Computed values

Q: What does ωB97X-D3(BJ) give for the protonolysis channel of the gas-phase ReF6 + (CH3)3CNH2 reaction leading to Re((CH3)3CNH)F5 + HF?
A: The Re-F distance (reacting bond in the first reactant) is 1.82 Å, the Re-F Mayer bond order (reacting bond in the first reactant) is 1.07, the Hirshfeld charge on the Re in the first reactant is 0.92 e, the H-N distance (reacting bond in the second reactant) is 1.02 Å and the H-N Mayer bond order (reacting bond in the second reactant) is 0.99.